DFT results

## interstitial hydrogen near the interface between amorphous Al2O3 and monolayer MoS2, 0.1 Å on the monolayer MoS2 side of interface 2, bonded to 1 oxygen at charge +1 but to 1 aluminum at charge -1
TASK results
remark: one site in one model; one charge is only metastable; includes a wider rearrangement of the stack; not converged with the cell's size; the same calculation in HSE06 missed its lab check
CTL (0/-1) referenced to the VBM of single-layer MoS2: 2.83 eV

## interstitial hydrogen near the interface between amorphous HfO2 and monolayer MoS2, 0.4 Å on the monolayer MoS2 side of interface 2, bonded to 1 oxygen at charge +1 but to 1 hafnium at charge -1
TASK results
remark: one site in one model; a metastable level in HSE06; the same calculation in HSE06 missed its lab check
CTL (0/-1) referenced to the VBM of single-layer MoS2: 1.61 eV

## an S vacancy with added N near the interface of amorphous SiO2 on monolayer MoS2, 1.5 Å into the monolayer MoS2 from interface 1
r²SCAN+rVV10 results
remark: one site in one model; one charge is only metastable; the same calculation in HSE06 missed its lab check
CTL (+1/0) referenced to the VBM of single-layer MoS2: -0.02 eV